Calculated properties

* CsF, sheet, on the lattice of TlF: r²SCAN ionization energy 4.33 eV
* PbTiBr₆, 2D form, +1.6% uniaxial strain along the shortest lattice vector: HSE06 ionization energy 7.18 eV
* ordered SnS₀.₅Se₀.₅, 2D form, εyy = +3.2%, other strain components zero, y in-plane and ⊥ shortest lattice vector: PBEsol ionization energy 4.62 eV
* PbO, 2D form: LDA ionization energy 5.18 eV
* SnSSe, 2D form: r²SCAN (remark: doubtful) ionization energy 6.25 eV
* CoIrCl6, sheet, +2.25% biaxial strain in its plane: TPSS ionization energy 6.51 eV
* MoSSe, sheet, +0.75% uniaxial strain in its plane, at right angles to a shortest lattice vector: HSE06@PBE (remark: doubtful) ionization energy 6.20 eV
* In₃Al₂GaS₆, 2D form: LDA (remark: doubtful) ionization energy 6.90 eV
* HfZrS4, sheet, +2% biaxial strain in its plane: LAK ionization energy 6.96 eV
* Bi₂Te₃, 2D form: r2SCAN+D3(BJ) ionization energy 5.61 eV
* Al₆Se₅S, 2D form, under an in-plane biaxial strain of +2%: PBEsol ionization energy 5.86 eV
* SnSe₂, 2D form: PBE ionization energy 6.05 eV
* SnS₂, 2D form: PBE ionization energy 6.82 eV
* GeBi₂Te₄, 2D form, under an in-plane biaxial strain of +3%: HSE06@PBE (remark: doubtful) ionization energy 4.99 eV
* Mg2Cd2I5Cl3, sheet: LAK ionization energy 6.34 eV
* P₂Se₃, 2D form, uniaxially strained in-plane by +2%, normal to a shortest lattice vector: HSEsol ionization energy 5.95 eV